Simulation summary

Formula  Symmetry  System  Functional  Minimum optical phonon frequency ω_min at the Γ point (imaginary modes negative) [cm-1]
ordered GaAs0.25P0.25Sb0.5  I-4  +1.5% uniaxial strain along [100], other dimensions held  DFT (r2SCAN)  72.53